First-principles data

At the r2SCAN level, the Yb-Ni-In compound YbNiIn2 in No. 63 shows a bulk modulus B of 74 GPa.
According to r2SCAN, Ba4LaZr3O12 in Im-3m has a bulk modulus B of 130 GPa.